Calculated properties

a collision-limit estimate on ωB97M(2)//PBE0-D3(BJ) predicts that the gas-phase reaction AlEt2Cl → AlEtCl + Et (remark: not checked against measurements) has a log10(k∞,max/s⁻¹) at 200 °C of -15.7, a log10(k∞,max/s⁻¹) at 300 °C of -9.4 and a log10(k∞,max/s⁻¹) at 400 °C of -5.0.
a collision-limit estimate on ωB97M(2)//PBE0-D3(BJ) gives the gas-phase reaction Mo(nPr)Cl5 → MoCl5 + nPr (remark: not checked against measurements) a log10(k∞,max/s⁻¹) at 200 °C of 10.5 and a log10(k∞,max/s⁻¹) at 300 °C of 12.2.
a collision-limit estimate on ωB97M-V//PBE0-D3(BJ) predicts that the gas-phase reaction SeH(OiPr) → SeH + OiPr (remark: not checked against measurements) has a log10(k∞,max/s⁻¹) at 200 °C of -5.9, a log10(k∞,max/s⁻¹) at 300 °C of -1.8 and a log10(k∞,max/s⁻¹) at 400 °C of 1.1.
a collision-limit estimate on r2SCAN-D4//PBE0-D3(BJ) predicts that the gas-phase reaction ZnCl(NC4H8) → ZnCl + NC4H8 (NC4H8: pyrrolidino) (remark: not checked against measurements) has a log10(k∞,max/s⁻¹) at 200 °C of -9.0, a log10(k∞,max/s⁻¹) at 300 °C of -4.2 and a log10(k∞,max/s⁻¹) at 400 °C of -0.8.
a collision-limit estimate on CCSD(T)//PBE0-D3(BJ) gives the gas-phase reaction SiCl2(AsH3) → SiCl2 + AsH3 (remark: not checked against measurements; at the collision or kT/h limit) a log10(k∞,max/s⁻¹) at 200 °C of 13.0.
a collision-limit estimate on PBE0-D3(BJ) gives the gas-phase reaction [LaCl3]2 → 2 LaCl3 (remark: not checked against measurements) a log10(k∞,max/s⁻¹) at 200 °C of -1.8, a log10(k∞,max/s⁻¹) at 300 °C of 1.9 and a log10(k∞,max/s⁻¹) at 400 °C of 4.5.
a collision-limit estimate on PBE0-D3(BJ) predicts that the gas-phase reaction ZnCl(OtBu) → ZnCl + OtBu (remark: not checked against measurements) has a log10(k∞,max/s⁻¹) at 200 °C of -18.4, a log10(k∞,max/s⁻¹) at 300 °C of -11.9 and a log10(k∞,max/s⁻¹) at 400 °C of -7.4.
a collision-limit estimate on PBE0-D3(BJ) gives the gas-phase reaction SiMe3(NHSiMe3) → SiMe3 + NHSiMe3 (remark: not checked against measurements) a log10(k∞,max/s⁻¹) at 200 °C of -30.7, a log10(k∞,max/s⁻¹) at 300 °C of -21.8 and a log10(k∞,max/s⁻¹) at 400 °C of -15.6.
a collision-limit estimate on r2SCAN-D4//PBE0-D3(BJ) gives the gas-phase reaction W(CO)5(SMe2) → W(CO)5 + Me2S (remark: not checked against measurements) a log10(k∞,max/s⁻¹) at 200 °C of 1.5, a log10(k∞,max/s⁻¹) at 300 °C of 4.5 and a log10(k∞,max/s⁻¹) at 400 °C of 6.6.
a collision-limit estimate on r2SCAN-D4//PBE0-D3(BJ) predicts that the gas-phase reaction NbBr5 → NbBr4 + Br (remark: not checked against measurements) has a log10(k∞,max/s⁻¹) at 200 °C of -8.2, a log10(k∞,max/s⁻¹) at 300 °C of -3.8 and a log10(k∞,max/s⁻¹) at 400 °C of -0.8.
a collision-limit estimate on CCSD(T)//PBE0-D3(BJ) predicts that the gas-phase reaction CdBr2 → CdBr + Br (remark: not checked against measurements) has a log10(k∞,max/s⁻¹) at 200 °C of -19.5, a log10(k∞,max/s⁻¹) at 300 °C of -13.1 and a log10(k∞,max/s⁻¹) at 400 °C of -8.6.
a collision-limit estimate on r2SCAN-D4//PBE0-D3(BJ) gives the gas-phase reaction SnH2Et2 → SnHEt2 + H (remark: not checked against measurements) a log10(k∞,max/s⁻¹) at 200 °C of -16.6, a log10(k∞,max/s⁻¹) at 300 °C of -10.8 and a log10(k∞,max/s⁻¹) at 400 °C of -6.6.
a collision-limit estimate on CCSD(T)//PBE0-D3(BJ) gives the gas-phase reaction NFCl2 → NFCl + Cl (remark: not checked against measurements) a log10(k∞,max/s⁻¹) at 200 °C of 0.9, a log10(k∞,max/s⁻¹) at 300 °C of 3.7 and a log10(k∞,max/s⁻¹) at 400 °C of 5.6.
a collision-limit estimate on CCSD(T)//PBE0-D3(BJ) predicts that the gas-phase reaction TaCl3(OiPr)2 → TaCl3(OiPr) + OiPr (remark: not checked against measurements) has a log10(k∞,max/s⁻¹) at 200 °C of -26.9, a log10(k∞,max/s⁻¹) at 300 °C of -18.6 and a log10(k∞,max/s⁻¹) at 400 °C of -12.8.
a collision-limit estimate on ωB97M(2)//PBE0-D3(BJ) predicts that the gas-phase reaction ZrCl3(NCO) → ZrCl3 + NCO (remark: not checked against measurements) has a log10(k∞,max/s⁻¹) at 200 °C of -35.4, a log10(k∞,max/s⁻¹) at 300 °C of -26.0 and a log10(k∞,max/s⁻¹) at 400 °C of -19.4.
a collision-limit estimate on r2SCAN-D4//PBE0-D3(BJ) gives the gas-phase reaction NbCl4(NEtMe) → NbCl4 + NEtMe (remark: not checked against measurements) a log10(k∞,max/s⁻¹) at 200 °C of -6.7, a log10(k∞,max/s⁻¹) at 300 °C of -2.1 and a log10(k∞,max/s⁻¹) at 400 °C of 1.1.
a collision-limit estimate on ωB97M(2)//PBE0-D3(BJ) predicts that the gas-phase reaction SiH3I → SiH2I + H (remark: not checked against measurements) has a log10(k∞,max/s⁻¹) at 200 °C of -24.5, a log10(k∞,max/s⁻¹) at 300 °C of -17.2 and a log10(k∞,max/s⁻¹) at 400 °C of -12.0.
a collision-limit estimate on ωB97M-V//PBE0-D3(BJ) predicts that the gas-phase reaction Y(dmae)3 → Y(dmae)2 + dmae (dmae: 2-dimethylaminoethoxo) (remark: not checked against measurements; the functionals disagree widely) has a log10(k∞,max/s⁻¹) at 200 °C of -39.4, a log10(k∞,max/s⁻¹) at 300 °C of -28.8 and a log10(k∞,max/s⁻¹) at 400 °C of -21.3.
a collision-limit estimate on CCSD(T)//PBE0-D3(BJ) gives the gas-phase reaction SiF(OMe)3 → Si(OMe)3 + F (remark: not checked against measurements) a log10(k∞,max/s⁻¹) at 200 °C of -58.2, a log10(k∞,max/s⁻¹) at 300 °C of -45.0 and a log10(k∞,max/s⁻¹) at 400 °C of -35.7.
a collision-limit estimate on ωB97M-V//PBE0-D3(BJ) gives the gas-phase reaction Si(GeH3)F3 → SiF3 + GeH3 (remark: not checked against measurements) a log10(k∞,max/s⁻¹) at 200 °C of -18.3, a log10(k∞,max/s⁻¹) at 300 °C of -12.0 and a log10(k∞,max/s⁻¹) at 400 °C of -7.5.
a collision-limit estimate on r2SCAN-D4//PBE0-D3(BJ) predicts that the gas-phase reaction BCl2(OPh) → BCl2 + OPh (remark: not checked against measurements) has a log10(k∞,max/s⁻¹) at 200 °C of -30.0, a log10(k∞,max/s⁻¹) at 300 °C of -21.3 and a log10(k∞,max/s⁻¹) at 400 °C of -15.3.
a collision-limit estimate on CCSD(T)//PBE0-D3(BJ) gives the gas-phase reaction [Lu(NH2)3]2 → 2 Lu(NH2)3 (remark: not checked against measurements) a log10(k∞,max/s⁻¹) at 200 °C of -12.4, a log10(k∞,max/s⁻¹) at 300 °C of -6.7 and a log10(k∞,max/s⁻¹) at 400 °C of -2.7.
a collision-limit estimate on r2SCAN-D4//PBE0-D3(BJ) predicts that the gas-phase reaction Mo(C2Me2)(CO)5 → Mo(C2Me2)(CO)4 + CO (C2Me2: 2-butyne) (remark: not checked against measurements) has a log10(k∞,max/s⁻¹) at 200 °C of 6.0, a log10(k∞,max/s⁻¹) at 300 °C of 7.9 and a log10(k∞,max/s⁻¹) at 400 °C of 9.3.
a collision-limit estimate on CCSD(T)//PBE0-D3(BJ) gives the gas-phase reaction Hf(vinyl)4 → Hf(vinyl)3 + vinyl (remark: not checked against measurements) a log10(k∞,max/s⁻¹) at 200 °C of -19.7, a log10(k∞,max/s⁻¹) at 300 °C of -12.9 and a log10(k∞,max/s⁻¹) at 400 °C of -8.2.
a collision-limit estimate on ωB97M-V//PBE0-D3(BJ) gives the gas-phase reaction SnF4(NCMe) → SnF4 + MeCN (NCMe: acetonitrile) (remark: not checked against measurements) a log10(k∞,max/s⁻¹) at 200 °C of 9.0, a log10(k∞,max/s⁻¹) at 300 °C of 10.4 and a log10(k∞,max/s⁻¹) at 400 °C of 11.4.
a collision-limit estimate on r2SCAN-D4//PBE0-D3(BJ) predicts that the gas-phase reaction W(CO)5(PH3) → W(CO)5 + PH3 (remark: not checked against measurements) has a log10(k∞,max/s⁻¹) at 200 °C of 0.5, a log10(k∞,max/s⁻¹) at 300 °C of 3.6 and a log10(k∞,max/s⁻¹) at 400 °C of 5.8.
a collision-limit estimate on r2SCAN-D4//PBE0-D3(BJ) predicts that the gas-phase reaction IrCp(CO)(PMe3) → IrCp(CO) + PMe3 (remark: not checked against measurements; a ground state's spin is unsure) has a log10(k∞,max/s⁻¹) at 200 °C of -13.3, a log10(k∞,max/s⁻¹) at 300 °C of -7.6 and a log10(k∞,max/s⁻¹) at 400 °C of -3.6.
a collision-limit estimate on PBE0-D3(BJ) predicts that the gas-phase reaction Ta(NEt)(NH2)3 → Ta(NEt)(NH2)2 + NH2 (remark: not checked against measurements) has a log10(k∞,max/s⁻¹) at 200 °C of -27.7, a log10(k∞,max/s⁻¹) at 300 °C of -19.8 and a log10(k∞,max/s⁻¹) at 400 °C of -14.3.
a collision-limit estimate on CCSD(T)//PBE0-D3(BJ) gives the gas-phase reaction [Rh(CO)4]2 → 2 Rh(CO)4 (remark: not checked against measurements; the dimer is a loose pair) a log10(k∞,max/s⁻¹) at 200 °C of -0.2, a log10(k∞,max/s⁻¹) at 300 °C of 3.4 and a log10(k∞,max/s⁻¹) at 400 °C of 5.9.
a collision-limit estimate on r2SCAN-D4//PBE0-D3(BJ) predicts that the gas-phase reaction TiCp2I2 → TiCp2I + I (remark: not checked against measurements) has a log10(k∞,max/s⁻¹) at 200 °C of -2.8, a log10(k∞,max/s⁻¹) at 300 °C of 0.7 and a log10(k∞,max/s⁻¹) at 400 °C of 3.2.
a collision-limit estimate on CCSD(T)//PBE0-D3(BJ) gives the gas-phase reaction PtCp2 → PtCp + Cp (remark: not checked against measurements) a log10(k∞,max/s⁻¹) at 200 °C of -16.8, a log10(k∞,max/s⁻¹) at 300 °C of -10.2 and a log10(k∞,max/s⁻¹) at 400 °C of -5.6.
a collision-limit estimate on PBE0-D3(BJ) predicts that the gas-phase reaction SiF3 → SiF2 + F (remark: not checked against measurements) has a log10(k∞,max/s⁻¹) at 200 °C of -31.4, a log10(k∞,max/s⁻¹) at 300 °C of -23.0 and a log10(k∞,max/s⁻¹) at 400 °C of -17.1.